Computed values

Crystal; System; Theory; Remark; Core-level C 1s binding-energy shift (relative to C bonded to 3 H and C in gaseous Hf(OEt)4) [eV]
OH-terminated amorphous SiO2 (4.1 OH nm⁻²); "C atom (in C8H20HfO4; bonded to 3 H and C; C-C 1.52 Å; one of 3 alike) of reacted Hf(OEt)4 (split into C6H15HfO3 (on O) and C2H5O (on Si)), coverage 0.34 per nm²"; PBEsol ΔSCF on r²SCAN+rVV10 geometries; "not checked against measurements; one small patch, and a learned potential made the glass; the surface is metastable, as it has a lower form; other products may be lower"; -0.70